Computed values

Crystal  Space group  Case  Functional  Mean electron effective mass [m_e]
Mg2Ga2S2Se3  P-3m1  sheet, 1 layer  rVV10  0.13
La<sub>2</sub>Ni<sub>2</sub>O<sub>5</sub>  #84  -  r2SCAN+rVV10  2.12